DFT results

Q: What does r2SCAN+rVV10 give for Al2SeF4 (Amm2)?
A: The D_calc is 3.16 g/cc, the energy above the convex hull of competing phases is 42 meV per atom and the cohesive energy is 5.13 eV atom⁻¹.